Within r2SCAN+D3(BJ)-ATM, Mg2TaN3 (space group C2/m) is found to have a mean atomic volume of 10.3 Å3/atom.
trigonal Al2InScO6 (space group P-3m1) (at 12 GPa) was studied in DFT-HSE06, where its unit-cell edge length a equals 3.184 Å, its unit-cell edge length c equals 11.48 Å, its theoretical density equals 5.106 g cm⁻³, its mean nearest-neighbor separation equals 1.888 Å, its distance from aluminum to the closest atom in its first coordination shell equals 1.824 Å and its longest Al–X distance (X = first-shell neighbor) equals 1.846 Å.
Hf3GeO8 (space group Immm) was studied in DFT-PBEsol (remark: doubtful: two programs disagree under PBEsol), where its total (electronic + ionic) dielectric constant equals 29.0.
Within DFT-PBEsol, orthorhombic TiBaO3 (sheared by +2.25% between the [100] and [001] axes) is found to have a frequency of the lowest Γ-point optical mode (negative values denote imaginary frequencies) of 160.5 cm^-1, a mean clamped-ion dielectric constant of 5.976 and an isotropically averaged refractive index n(λ → ∞) of 2.445. In experiments on unstrained TiBaO3 (P4mm), the electronic permittivity is 5.76 (approximate, square of visible refractive index 2.4). In experiments on unstrained TiBaO3 (orthorhombic, Amm2), the refractive index is 2.395 (at 589 nm, least principal value).
orthorhombic B5PAs2Sb2 (space group Imm2) was studied in PET-OMat-S (machine-learned potential), where its B0 equals 117 GPa.
In4Bi (space group P-3m1) (-0.8% uniaxial strain along [1-100]) was studied in DFT-HSE06, where its mean atomic volume equals 27.9 Å3/atom.
Within DFT-HSE06, LaMg2Cu2 (space group I4/mmm) is found to have a D(E) averaged from about 0.2 eV below to about 0.2 eV above EF of 0.637 states/eV per atom.
Within DFT-r2SCAN, SrZrO3 (space group Pnma) (+2% biaxial strain in the (001) plane, other dimensions held) is found to have a frequency of the lowest Γ-point optical mode (negative values denote imaginary frequencies) of 86.37 cm^-1, a mean clamped-ion dielectric constant of 4.246 and an isotropically averaged refractive index n(λ → ∞) of 2.061.
Within DFT-r2SCAN, Ti3RuRh2 (space group P4/mmm) is found to have a mean atomic volume of 14.6 Å3/atom.
Within vdW-DF3-opt2, CuPSe (space group Pnma) (remark: doubtful: it includes the strain energy of another functional's geometry) is found to have an enthalpy of formation of -0.12 eV atom⁻¹.
orthorhombic BiBaSe3 (space group Imma) was studied in MS-PBEl, where its enthalpy of formation equals -0.86 eV atom⁻¹.
hexagonal Co3N ([0001] axis strained by +1.5%, remaining dimensions unchanged) was studied in PBEsol+DMFT, where its largest long-lived d-shell local moment in the paramagnetic state equals 0.597 μ_B, its largest instantaneous d-electron local moment equals 1.585 μ_B and its QP mass enhancement equals 2.215.
rhombohedral BiAlScLiO6 (space group R3) (uniaxially strained by +3% along [1-100]) was studied in r2SCAN+SOC, where its theoretical bandgap energy equals 1.69 eV.
fluorite-type NiSi2 (+2% equibiaxial strain in (001), other strain components zero) was studied in MACE-MPA-0 (machine-learned potential) (remark: without LO-TO splitting), where its highest Γ-point phonon frequency equals 260 cm^-1.
monoclinic Ra2AsPH2 (space group Pm) was studied in PET-MAD-S 1.6 (machine-learned potential), where its mean atomic volume equals 27.0 Å3/atom.
orthorhombic GaTi3C (space group Cmcm) (uniaxially strained by -1.6% along [001]) was studied in DFT (LDA), where its D(E) averaged from about 0.2 eV below to about 0.2 eV above EF equals 0.712 states/eV per atom.
Within DFT-r2SCAN, trigonal Zn2Cu2MgSr (space group P-3m1) is found to have a mean atomic volume of 19.4 Å3/atom.
Within DFT-r2SCAN, orthorhombic CaBa3S4 (space group Cmmm) is found to have a directionally averaged hole effective mass (harmonic mean) of 0.596 mₑ and a max. Γ phonon freq. (computed cell) of 253.8 cm^-1.
Pb3CdSe4 (space group C2/m) (-2.25% biaxial strain in the (010) plane) was studied in DFT-PBEsol, where its theoretical minimum direct energy gap equals 0.650 eV.
tetragonal Ag2Ir4Cd5Mg (space group I4/mmm) was studied in DFT-PBEsol, where its D(E) averaged from about 0.4 eV below to about 0.4 eV above EF equals 0.549 states/eV per atom, its G_VRH equals 42.83 GPa, its E_VRH equals 116.9 GPa, its max. Γ phonon freq. (computed cell) equals 294.5 cm^-1, its mixing energy relative to Mg3Ir2Ag and Cd3Ir2Ag in the P4/mmm structure equals -9.402 meV/atom and its Hill-averaged Poisson ratio equals 0.364.
monoclinic AgBa4As (space group P2/m) was studied in optB88-vdW+U, where its D(E) averaged from about 0.2 eV below to about 0.2 eV above EF equals 1.030 states/eV per atom.
Within DFT-r2SCAN, Hf3ZrTi2Au3Cu3 (space group Cmm2) is found to have a D(E) averaged from about 0.4 eV below to about 0.4 eV above EF of 0.518 states/eV per atom.
Cs2MgH4 (space group I4/mmm) was studied in PET-OMat-S+D3(BJ) (machine-learned potential), where its frequency of the lowest Γ-point optical mode (negative values denote imaginary frequencies) equals 78.55 cm^-1.
Within DFT-r2SCAN, rhombohedral MnCaF6 (space group R-3) (+1% equibiaxial strain in (0001)) (remark: without LO-TO splitting) is found to have a highest Γ-point phonon frequency of 632 cm^-1.
Within PET-MAD-S 1.6 (machine-learned potential), KIn2ClBr2 (space group I4/mmm) is found to have an enthalpy of formation of -1.27 eV atom⁻¹.
rhombohedral Zn2Cd3SSe4 (space group R3m) was studied in DFT-PBEsol, where its theoretical minimum direct energy gap equals 0.600 eV.
tetragonal RhRuCaP2 (space group I-4m2) was studied in SevenNet-l3i5 (machine-learned potential), where its mean atomic volume equals 16.2 Å3/atom.
Within r2SCAN-L, orthorhombic SnCu2Te3 (space group Imm2) (-1.6% equibiaxial strain in (001)) is found to have a D(E) averaged from about 0.2 eV below to about 0.2 eV above EF of 0.109 states/eV per atom.
CaMg2PAs (space group P3m1) was studied in DFT-r2SCAN (remark: without LO-TO splitting), where its highest Γ-point phonon frequency equals 312 cm^-1.
hexagonal Al2Ti6As (space group P-62m) was studied in DFT (LDA), where its D(E) averaged from about 0.2 eV below to about 0.2 eV above EF equals 0.871 states/eV per atom.
Within DFT-r2SCAN, SrMgAu2Ge2 (space group P-3m1) is found to have a theoretical density of 8.506 g cm⁻³, a mean nearest-neighbor separation of 2.750 Å, a unit-cell edge length a of 4.434 Å, a unit-cell edge length c of 7.467 Å and an average of the 3 shortest interatomic distances from the Au site of 2.577 Å.
YCuGa5 (space group P4/mmm) was studied in PET-OMat-S (machine-learned potential), where its frequency of the lowest Γ-point optical mode (negative values denote imaginary frequencies) equals 64.60 cm^-1.